gas-phase reaction W(CO)5(N2) → W(CO)5 + N2; ωB97M-V//PBE0-D3(BJ) (remark: this method missed its lab check); bond dissociation enthalpy (BDE) at 298 K: 92.7 kJ mol⁻¹; free energy change ΔG for the reaction at 298 K, 1 bar: 49 kJ mol⁻¹; free energy change ΔG for the reaction at 500 K, 1 bar: 18 kJ mol⁻¹; free energy change ΔG for the reaction at 700 K, 1 bar: -12 kJ mol⁻¹
gas-phase reaction InMe3(NH3) → InMe3 + NH3; CCSD(T)//PBE0-D3(BJ); bond dissociation enthalpy (BDE) at 298 K: 61.3 kJ mol⁻¹
gas-phase reaction Co(acac)(C4H6) → Co(acac) + butadiene, C4H6: butadiene, acac: acetylacetonato; PBE0-D3(BJ) (remark: not checked against measurements; a ground state's spin is unsure); bond dissociation enthalpy (BDE) at 298 K: 201.7 kJ mol⁻¹; reaction entropy at 298 K and 1 bar: 188 J/(mol K)
gas-phase reaction HfF4(NCMe) → HfF4 + MeCN, NCMe: acetonitrile; ωB97M(2)//PBE0-D3(BJ) (remark: not checked against measurements); bond dissociation enthalpy (BDE) at 298 K: 77.2 kJ mol⁻¹
gas-phase reaction GaH3(OH2) → GaH3 + H2O; r²SCAN-D4//PBE0-D3(BJ) (remark: this method missed its lab check); bond dissociation enthalpy (BDE) at 298 K: 53.3 kJ mol⁻¹
gas-phase reaction BiBr2 → BiBr + Br; r²SCAN-D4//PBE0-D3(BJ) (remark: not checked against measurements; spin-orbit coupling is treated only roughly); bond dissociation enthalpy (BDE) at 298 K: 218.6 kJ mol⁻¹
gas-phase reaction Cu(hfac)2(NH2Me) → Cu(hfac)2 + MeNH2, hfac: hexafluoroacetylacetonato; PBE0-D3(BJ) (remark: this method missed its lab check); bond dissociation enthalpy (BDE) at 298 K: 72.4 kJ mol⁻¹; reaction entropy at 298 K and 1 bar: 147 J/(mol K)
gas-phase reaction B(NMe2)(OH)2 → B(NMe2)(OH) + OH; ωB97M(2)//PBE0-D3(BJ) (remark: not checked against measurements); bond dissociation enthalpy (BDE) at 298 K: 598.5 kJ mol⁻¹
gas-phase reaction MoCl5(OtBu) → MoCl5 + OtBu; r²SCAN-D4//PBE0-D3(BJ) (remark: not checked against measurements); bond dissociation enthalpy (BDE) at 298 K: 219.0 kJ mol⁻¹
the gas-phase reaction Mg(NCO)2 → Mg(NCO) + NCO; r²SCAN-D4//PBE0-D3(BJ) (remark: not checked against measurements); bond dissociation enthalpy (BDE) at 298 K: 442.4 kJ mol⁻¹
the gas-phase reaction IrCp(CO)(PEt3) → IrCp(CO) + PEt3; PBE0-D3(BJ) (remark: not checked against measurements; a ground state's spin is unsure); bond dissociation enthalpy (BDE) at 298 K: 316.9 kJ mol⁻¹; reaction entropy at 298 K and 1 bar: 206 J/(mol K)
the gas-phase reaction TeH(OSiMe3) → TeH + OSiMe3; PBE0-D3(BJ) (remark: not checked against measurements; spin-orbit coupling is treated only roughly); bond dissociation enthalpy (BDE) at 298 K: 248.8 kJ mol⁻¹; reaction entropy at 298 K and 1 bar: 146 J/(mol K)
gas-phase reaction AsH2(SiH3) → AsH2 + SiH3; CCSD(T)//PBE0-D3(BJ); bond dissociation enthalpy (BDE) at 298 K: 270.5 kJ mol⁻¹
gas-phase reaction Ag(hfac)(C2H4) → Ag(hfac) + C2H4, hfac: hexafluoroacetylacetonato; ωB97M-V//PBE0-D3(BJ) (remark: not checked against measurements); bond dissociation enthalpy (BDE) at 298 K: 103.9 kJ mol⁻¹; free energy change ΔG for the reaction at 298 K, 1 bar: 57 kJ mol⁻¹; free energy change ΔG for the reaction at 500 K, 1 bar: 23 kJ mol⁻¹; free energy change ΔG for the reaction at 700 K, 1 bar: -10 kJ mol⁻¹
gas-phase reaction TiCl3(hmds) → TiCl3 + hmds, hmds: bis(trimethylsilyl)amido; r²SCAN-D4//PBE0-D3(BJ) (remark: not checked against measurements); bond dissociation enthalpy (BDE) at 298 K: 366.9 kJ mol⁻¹
gas-phase reaction Sr(NEtMe)2 → Sr(NEtMe) + NEtMe; PBE0-D3(BJ) (remark: not checked against measurements); bond dissociation enthalpy (BDE) at 298 K: 243.7 kJ mol⁻¹; reaction entropy at 298 K and 1 bar: 192 J/(mol K)